Relaxed structures from a DFT study of Na on Cd's site at the Te core of the 30° Shockley partial in CdTe (F-43m)

They can include metastable forms and reference structures, such as a clean host or a free molecule. Learned potentials proposed many of the starting structures, and made any amorphous part.

The defect in the dipole's cell (Cd287NaTe288, charge +1), relaxed in r2SCAN:
576
Lattice="24.8616 -22.7179 1.0841 23.4425 22.7179 -1.3517 0 0 18.5481" pbc="T T T"
Cd 33.18 11.869 -0.664
Te 30.521 10.884 -0.551
Cd 17.102 11.78 -0.554
Te 17.131 14.638 -0.552
Te 19.827 7.085 -0.49
Te 27.882 7.084 -0.454
Cd 30.538 8.058 -0.528
Te 22.487 10.857 -0.489
Cd 25.163 11.81 -0.489
Te 25.183 14.648 -0.463
Cd 19.825 15.563 -0.473
Cd 27.86 15.621 -0.508
Cd 27.946 4.253 -0.357
Cd 22.505 8.016 -0.45
Te 19.888 18.412 -0.39
Te 27.92 18.455 -0.419
Cd 22.585 19.373 -0.372
Te 22.822 -0.474 -0.087
Te 30.877 -0.505 -0.134
Cd 17.466 0.473 -0.124
Cd 25.485 0.466 -0.121
Cd 33.488 0.519 -0.133
Te 14.849 -0.39 -0.037
Cd 23.005 -3.304 0.08
Cd 31.103 -3.343 0.106
Te 20.336 -4.237 0.176
Te 36.624 -4.205 0.2
Cd 36.603 -7.09 0.314
Cd 14.964 -3.156 0.26
Te 17.739 -7.982 0.403
Cd 12.403 -7.048 0.587
Cd 39.335 -3.383 0.605
Na 12.031 0.611 0.562
Te 9.738 -8.031 0.734
Te 12.366 -4.239 0.68
Cd 7.161 -3.277 0.847
Te 39.594 -0.504 0.909
Te 47.593 -0.501 0.856
Cd 44.948 0.468 0.915
Te 7.36 -0.444 1.019
Cd 4.694 0.489 1.078
Te 4.898 3.327 1.314
Cd 7.618 4.239 1.331
Cd 39.955 4.375 1.322
Te 7.663 7.1 1.438
Te 39.932 7.177 1.405
Cd 10.349 8.049 1.524
Cd 37.235 0.759 1.566
Te 13.045 3.311 1.56
Te 37.253 3.514 1.637
Cd 34.539 8.134 1.627
Te 34.538 10.945 1.644
Cd 13.072 11.814 1.634
Cd 15.708 4.171 1.717
Te 15.767 7.044 1.731
Te 31.901 7.118 1.786
Cd 18.443 7.987 1.818
Te 18.449 10.842 1.772
Te 26.503 10.861 1.829
Cd 21.131 11.78 1.828
Cd 29.171 11.831 1.77
Te 21.161 14.627 1.847
Te 29.183 14.662 1.806
Te 21.246 3.288 1.942
Cd 31.935 4.297 1.867
Te 23.853 7.067 1.877
Cd 26.521 8.025 1.861
Cd 23.844 15.583 1.858
Te 23.905 18.425 1.942
Cd 26.59 19.401 1.903
Te 29.308 3.294 1.965
Cd 23.918 4.228 1.975
Te 26.882 -0.498 2.18
Te 34.87 -0.5 2.197
Cd 21.408 0.457 2.208
Cd 29.528 0.47 2.169
Te 18.73 -0.467 2.313
Cd 24.409 -18.45 2.438
Te 24.391 -4.265 2.383
Te 32.498 -4.259 2.436
Cd 27.061 -3.332 2.375
Te 21.721 -19.422 2.512
Te 24.479 -15.613 2.527
Cd 27.165 -14.661 2.494
Te 27.184 -11.818 2.523
Cd 29.87 -10.888 2.531
Te 21.793 -8.04 2.543
Te 29.857 -8.038 2.492
Cd 24.465 -7.1 2.488
Cd 32.541 -7.12 2.537
Cd 35.189 -3.368 2.483
Cd 18.965 -3.293 2.486
Cd 19.18 -14.628 2.619
Te 35.239 -11.81 2.608
Cd 21.835 -10.868 2.571
Te 19.157 -11.809 2.656
Te 37.95 -8.033 2.653
Cd 16.379 -6.971 2.709
Te 16.264 -4.131 2.678
Cd 13.777 -10.84 2.84
Cd 40.65 -7.146 2.848
Te 13.747 -8.021 2.889
Te 40.704 -4.28 2.924
Cd 43.42 -3.365 3.014
Cd 8.41 -7.077 3.06
Cd 11.112 -3.253 3.067
Te 8.447 -4.252 3.168
Te 43.599 -0.516 3.225
Cd 40.988 0.512 3.232
Te 11.341 -0.46 3.256
Te 3.292 -0.474 3.366
Cd 0.638 0.48 3.439
Cd 8.708 0.468 3.403
Te 41.19 3.315 3.623
Te 8.938 3.325 3.677
Cd 11.643 4.323 3.748
Cd 38.589 8.111 3.734
Te 11.676 7.159 3.878
Te 35.902 7.211 3.935
Cd 35.856 4.416 3.968
Cd 14.395 7.987 4.027
Te 14.411 10.855 3.968
Cd 33.173 11.855 3.97
Te 17.136 3.214 4.125
Te 19.795 7.032 4.149
Cd 30.538 8.055 4.106
Te 22.472 10.831 4.148
Te 30.513 10.881 4.084
Cd 17.098 11.778 4.084
Cd 25.147 11.793 4.148
Te 17.129 14.636 4.087
Cd 27.846 15.605 4.13
Te 33.285 3.32 4.192
Cd 19.823 4.181 4.234
Te 27.882 7.084 4.18
Cd 22.474 7.985 4.188
Te 25.17 14.633 4.174
Cd 19.823 15.562 4.165
Te 19.885 18.412 4.248
Te 27.891 18.44 4.218
Te 25.302 3.291 4.297
Cd 27.955 4.255 4.275
Cd 22.581 19.376 4.265
Te 22.885 -0.496 4.473
Te 30.877 -0.508 4.503
Cd 25.536 0.465 4.48
Cd 33.488 0.516 4.505
Cd 28.418 -18.447 4.715
Te 20.382 -4.289 4.749
Te 28.43 -4.269 4.703
Cd 23.039 -3.325 4.696
Cd 31.107 -3.347 4.743
Te 25.721 -19.405 4.752
Cd 20.436 -18.44 4.84
Te 28.492 -15.603 4.811
Cd 31.187 -14.667 4.834
Cd 25.843 -10.882 4.843
Te 25.816 -8.041 4.808
Cd 28.496 -7.114 4.807
Te 36.623 -4.201 4.839
Cd 17.568 0.481 4.75
Te 20.477 -15.612 4.93
Cd 23.161 -14.659 4.852
Te 23.163 -11.824 4.886
Te 31.214 -11.815 4.858
Cd 33.901 -10.878 4.926
Te 17.773 -8.061 4.947
Te 33.912 -8.016 4.873
Cd 20.445 -7.119 4.866
Cd 17.806 -10.884 4.973
Cd 36.601 -7.085 4.957
Te 15.121 -11.793 5.143
Cd 12.408 -7.143 5.235
Cd 15.065 -3.472 5.17
Cd 39.334 -3.381 5.243
Te 9.725 -8.044 5.375
Te 12.39 -4.324 5.351
Cd 7.124 -3.295 5.494
Te 39.595 -0.503 5.545
Te 47.6 -0.497 5.485
Te 7.224 -0.458 5.638
Cd 44.952 0.467 5.552
Cd 12.391 0.564 5.625
Cd 4.58 0.508 5.706
Te 15.017 -0.652 5.988
Te 4.865 3.335 5.962
Cd 7.578 4.265 5.978
Cd 39.957 4.369 5.957
Te 39.932 7.171 6.036
Te 12.969 3.312 6.101
Te 7.643 7.114 6.083
Cd 37.234 0.757 6.202
Cd 10.333 8.045 6.206
Te 37.253 3.511 6.272
Cd 34.533 8.114 6.265
Te 34.523 10.925 6.281
Cd 13.068 11.803 6.278
Cd 15.717 4.113 6.401
Te 15.73 6.988 6.361
Te 31.894 7.109 6.422
Te 18.432 10.81 6.406
Cd 29.168 11.821 6.41
Te 29.169 14.651 6.445
Cd 31.933 4.29 6.504
Te 23.854 7.077 6.512
Cd 18.41 7.951 6.453
Cd 26.525 8.026 6.497
Te 26.498 10.859 6.466
Cd 21.114 11.761 6.462
Te 21.151 14.611 6.482
Cd 23.833 15.574 6.495
Cd 26.575 19.399 6.547
Te 21.27 3.292 6.563
Te 29.307 3.29 6.601
Cd 23.939 4.245 6.601
Te 23.893 18.417 6.579
Te 26.875 -0.494 6.821
Te 34.87 -0.501 6.835
Cd 21.675 0.493 6.821
Cd 29.523 0.466 6.806
Te 19.061 -0.557 6.909
Te 24.395 -4.266 7.021
Cd 27.064 -3.328 7.01
Cd 24.408 -18.449 7.078
Cd 27.163 -14.663 7.135
Te 29.854 -8.04 7.135
Cd 24.467 -7.102 7.124
Te 32.496 -4.26 7.079
Cd 19.112 -3.393 7.11
Cd 35.187 -3.37 7.123
Te 21.72 -19.422 7.152
Te 24.476 -15.612 7.167
Te 27.18 -11.819 7.164
Cd 21.829 -10.876 7.208
Cd 29.868 -10.891 7.178
Te 21.794 -8.045 7.185
Cd 32.538 -7.121 7.188
Cd 19.18 -14.627 7.256
Te 19.148 -11.808 7.296
Te 35.233 -11.816 7.263
Te 37.945 -8.041 7.293
Cd 16.466 -7.311 7.338
Te 16.52 -4.493 7.332
Cd 13.765 -10.895 7.483
Te 13.754 -8.081 7.538
Cd 40.644 -7.151 7.487
Te 40.699 -4.285 7.561
Cd 8.397 -7.102 7.708
Cd 43.414 -3.366 7.651
Cd 11.086 -3.349 7.686
Te 8.411 -4.279 7.803
Te 11.063 -0.512 7.846
Te 43.595 -0.517 7.858
Cd 40.984 0.513 7.87
Te 3.27 -0.477 8.027
Cd 8.451 0.522 8.005
Cd 0.62 0.478 8.088
Te 8.901 3.326 8.315
Te 41.186 3.316 8.263
Cd 38.592 8.089 8.373
Cd 11.642 4.2 8.456
Te 11.681 7.057 8.514
Cd 35.856 4.407 8.606
Te 35.901 7.202 8.572
Te 14.402 10.818 8.603
Cd 33.179 11.862 8.612
Te 17.202 3.227 8.742
Cd 14.386 7.947 8.674
Cd 30.542 8.058 8.744
Te 30.519 10.883 8.723
Cd 17.086 11.756 8.719
Te 17.12 14.616 8.721
Te 15.063 -0.673 8.806
Te 33.284 3.317 8.83
Te 19.801 7.05 8.781
Te 27.885 7.087 8.817
Cd 22.48 7.995 8.826
Te 22.469 10.838 8.785
Cd 25.146 11.793 8.786
Te 25.164 14.632 8.812
Cd 19.813 15.55 8.8
Cd 27.84 15.599 8.773
Te 25.306 3.296 8.931
Cd 19.875 4.209 8.866
Cd 27.959 4.259 8.912
Te 19.875 18.401 8.883
Te 27.882 18.432 8.855
Cd 22.569 19.369 8.903
Te 30.874 -0.506 9.143
Cd 25.57 0.475 9.149
Cd 33.487 0.514 9.143
Te 22.924 -0.491 9.174
Cd 17.693 0.452 9.159
Te 28.424 -4.266 9.343
Te 25.711 -19.406 9.397
Cd 28.405 -18.442 9.376
Cd 28.489 -7.111 9.446
Te 20.428 -4.293 9.448
Cd 23.078 -3.323 9.351
Cd 31.101 -3.344 9.381
Cd 20.432 -18.438 9.478
Te 28.485 -15.6 9.458
Cd 23.154 -14.657 9.491
Cd 31.183 -14.674 9.497
Te 23.154 -11.821 9.529
Te 31.21 -11.821 9.505
Cd 25.835 -10.879 9.481
Te 25.809 -8.038 9.451
Te 33.91 -8.032 9.519
Cd 20.464 -7.123 9.52
Te 36.62 -4.206 9.478
Te 20.471 -15.61 9.572
Cd 33.902 -10.898 9.59
Cd 36.597 -7.091 9.596
Cd 15.111 -3.492 9.56
Cd 17.824 -10.928 9.654
Te 17.813 -8.112 9.677
Te 15.131 -11.818 9.782
Cd 12.421 -7.113 9.871
Cd 39.332 -3.384 9.882
Te 9.74 -8.038 10.012
Te 12.43 -4.297 9.962
Cd 7.118 -3.31 10.147
Te 47.576 -0.504 10.125
Te 39.597 -0.506 10.186
Cd 12.389 0.416 10.152
Cd 44.933 0.47 10.19
Te 7.204 -0.481 10.318
Cd 4.574 0.502 10.372
Te 4.875 3.329 10.605
Cd 39.954 4.369 10.6
Te 13.066 3.167 10.714
Cd 7.599 4.24 10.671
Te 7.657 7.092 10.73
Te 39.93 7.17 10.685
Cd 37.236 0.753 10.845
Te 37.252 3.508 10.914
Cd 10.376 7.953 10.874
Cd 34.537 8.12 10.9
Te 34.535 10.929 10.916
Cd 13.06 11.786 10.91
Te 15.738 6.959 10.995
Te 18.429 10.805 11.042
Cd 29.17 11.825 11.046
Cd 15.791 4.074 11.059
Cd 31.936 4.292 11.142
Te 23.857 7.074 11.146
Te 31.899 7.112 11.059
Cd 18.408 7.946 11.095
Cd 26.526 8.027 11.134
Te 26.501 10.86 11.101
Cd 21.11 11.759 11.102
Te 21.144 14.609 11.119
Te 29.181 14.654 11.079
Cd 23.826 15.57 11.133
Te 21.267 3.295 11.203
Te 29.309 3.294 11.239
Cd 23.937 4.238 11.239
Te 23.884 18.412 11.215
Cd 26.567 19.388 11.185
Te 18.888 -0.495 11.527
Te 26.893 -0.494 11.482
Te 34.867 -0.5 11.476
Cd 21.53 0.474 11.45
Cd 29.537 0.472 11.455
Cd 24.398 -18.445 11.721
Te 24.403 -4.263 11.688
Te 32.491 -4.255 11.716
Cd 19.032 -3.327 11.726
Cd 27.071 -3.328 11.66
Te 21.712 -19.42 11.793
Te 24.467 -15.609 11.808
Cd 27.152 -14.657 11.777
Te 27.171 -11.814 11.804
Cd 29.858 -10.887 11.817
Te 29.847 -8.036 11.773
Cd 24.468 -7.099 11.774
Cd 32.53 -7.114 11.821
Cd 35.184 -3.369 11.76
Cd 19.182 -14.642 11.911
Te 35.244 -11.888 11.902
Cd 21.832 -10.87 11.859
Te 37.943 -8.058 11.926
Te 21.797 -8.041 11.85
Te 16.397 -4.299 11.931
Te 19.159 -11.825 11.976
Cd 16.436 -7.113 11.961
Cd 13.781 -10.886 12.109
Cd 40.642 -7.161 12.122
Te 13.774 -8.075 12.156
Te 40.698 -4.293 12.198
Cd 8.409 -7.085 12.347
Cd 43.414 -3.371 12.29
Cd 11.108 -3.233 12.298
Te 8.448 -4.268 12.435
Te 11.339 -0.478 12.541
Te 43.598 -0.521 12.504
Cd 40.988 0.511 12.513
Cd 8.705 0.385 12.599
Te 3.23 -0.487 12.664
Cd 0.59 0.481 12.724
Te 41.186 3.315 12.904
Te 8.961 3.249 12.954
Cd 38.59 8.116 13.015
Cd 11.742 3.963 13.129
Cd 35.856 4.417 13.244
Te 11.723 6.901 13.155
Te 35.903 7.212 13.212
Te 14.4 10.807 13.233
Cd 33.176 11.854 13.243
Cd 14.374 7.933 13.298
Te 17.21 3.229 13.417
Te 19.813 7.058 13.416
Cd 30.541 8.052 13.38
Te 22.477 10.844 13.42
Te 30.516 10.876 13.358
Cd 17.083 11.753 13.354
Cd 25.153 11.799 13.421
Te 17.121 14.616 13.358
Te 25.17 14.637 13.445
Cd 19.813 15.552 13.439
Cd 27.846 15.607 13.401
Te 33.285 3.322 13.47
Cd 19.862 4.212 13.505
Cd 27.955 4.254 13.549
Te 27.884 7.084 13.453
Cd 22.49 8.002 13.459
Te 19.881 18.404 13.522
Te 27.898 18.439 13.484
Cd 22.578 19.369 13.545
Te 14.891 -0.557 13.561
Te 25.302 3.295 13.57
Te 22.869 -0.481 13.787
Te 30.875 -0.502 13.793
Cd 25.523 0.469 13.776
Cd 33.488 0.518 13.786
Cd 17.463 0.38 13.868
Te 25.712 -19.407 14.031
Cd 28.41 -18.445 14.012
Te 28.426 -4.263 13.994
Cd 23.024 -3.311 13.988
Cd 31.102 -3.34 14.024
Cd 20.431 -18.438 14.124
Te 28.484 -15.602 14.09
Cd 23.154 -14.652 14.137
Cd 31.182 -14.677 14.126
Te 31.212 -11.823 14.133
Cd 25.835 -10.875 14.127
Te 25.809 -8.034 14.1
Te 33.912 -8.03 14.141
Cd 28.488 -7.108 14.089
Te 20.363 -4.253 14.069
Te 36.621 -4.208 14.111
Te 20.473 -15.61 14.228
Te 23.156 -11.817 14.178
Cd 33.903 -10.894 14.193
Cd 20.432 -7.081 14.158
Cd 36.599 -7.094 14.227
Cd 17.801 -10.856 14.285
Te 17.767 -8.035 14.292
Cd 15.04 -3.24 14.267
Te 15.123 -11.79 14.431
Cd 12.43 -7.133 14.484
Cd 39.332 -3.386 14.516
Te 9.742 -8.052 14.644
Te 12.429 -4.345 14.552
Cd 7.135 -3.278 14.764
Te 39.594 -0.507 14.821
Te 47.594 -0.504 14.785
Cd 44.948 0.46 14.836
Te 7.207 -0.451 14.883
Cd 4.578 0.502 14.968
Te 4.895 3.33 15.233
Cd 39.957 4.381 15.236
Cd 7.634 4.222 15.267
Te 7.665 7.082 15.348
Te 39.931 7.183 15.321
Cd 10.371 7.985 15.405
Cd 37.239 0.764 15.48
Te 13.141 3.158 15.519
Cd 34.535 8.126 15.54
Cd 13.068 11.792 15.537
Te 37.254 3.518 15.55
Te 15.767 7.047 15.635
Te 34.531 10.936 15.556
Cd 15.781 4.184 15.683
Te 31.897 7.113 15.698
Cd 18.445 7.985 15.727
Te 18.447 10.84 15.68
Te 26.499 10.858 15.738
Cd 21.13 11.78 15.737
Cd 29.168 11.815 15.682
Te 29.165 14.642 15.713
Te 21.27 3.307 15.843
Cd 31.93 4.293 15.781
Te 23.861 7.079 15.783
Cd 26.529 8.025 15.771
Te 21.161 14.628 15.756
Cd 23.845 15.584 15.769
Cd 26.599 19.403 15.816
Te 29.302 3.294 15.879
Cd 23.936 4.244 15.877
Te 23.911 18.425 15.854
Cd 13.73 0.283 15.955
Te 26.852 -0.488 16.12
Te 34.875 -0.499 16.112
Cd 21.533 0.486 16.097
Cd 29.504 0.469 16.092
Te 18.897 -0.48 16.17
Te 24.372 -4.25 16.319
Cd 27.045 -3.322 16.296
Te 21.72 -19.429 16.429
Cd 24.404 -18.451 16.357
Te 24.476 -15.615 16.443
Cd 27.162 -14.662 16.414
Te 27.182 -11.82 16.438
Cd 29.867 -10.889 16.447
Te 29.857 -8.039 16.406
Cd 24.451 -7.087 16.411
Te 32.499 -4.257 16.35
Cd 35.191 -3.368 16.395
Cd 18.999 -3.303 16.384
Cd 19.173 -14.598 16.547
Te 35.245 -11.863 16.507
Cd 21.819 -10.848 16.494
Te 21.775 -8.017 16.482
Cd 32.539 -7.117 16.45
Te 11.07 -0.606 16.498
Te 19.138 -11.777 16.607
Te 37.946 -8.052 16.559
Cd 16.408 -7.078 16.607
Te 16.357 -4.263 16.568
Cd 13.768 -10.852 16.761
Te 13.748 -8.04 16.82
Cd 40.644 -7.156 16.757
Te 40.7 -4.289 16.833
Cd 43.415 -3.37 16.926
Cd 11.078 -3.341 16.871
Cd 8.392 -7.115 16.967
Te 8.405 -4.302 17.061
Te 43.592 -0.521 17.14
Cd 40.984 0.514 17.145
Cd 8.61 0.516 17.189
Te 3.306 -0.474 17.318
Cd 0.651 0.474 17.372
Te 41.187 3.317 17.536
Te 9.02 3.328 17.587
Cd 38.593 8.123 17.651
Cd 11.795 4.274 17.765
Te 11.706 7.12 17.764
Te 35.906 7.218 17.848
Cd 35.857 4.422 17.881
Cd 14.411 7.992 17.945
Te 14.415 10.86 17.875
Te 17.224 3.303 18.039
Te 33.287 3.323 18.105
Cd 19.886 4.242 18.145
Te 25.291 3.294 18.213
Cd 28.421 -18.449 18.633
Te 28.428 -4.267 18.614
Te 25.725 -19.408 18.665
Te 28.498 -15.605 18.725
Cd 31.197 -14.677 18.747
Te 25.815 -8.038 18.72
Cd 28.493 -7.111 18.717
Cd 20.433 -18.439 18.751
Te 20.476 -15.611 18.842
Cd 23.158 -14.655 18.765
Te 23.162 -11.821 18.796
Te 31.218 -11.823 18.765
Cd 25.841 -10.878 18.754
Cd 33.908 -10.892 18.814
Te 33.916 -8.028 18.775
Cd 20.418 -7.068 18.799
Cd 17.792 -10.808 18.929
Te 15.126 -11.781 19.065
